First-principles data

We ran HSE on ZrOTe (P4/nmm) and found that its calculated band gap is 1.38 eV. We ran HSE on Cd4Mg2Se3STe2 (C2) and found that its calculated band gap is 1.78 eV.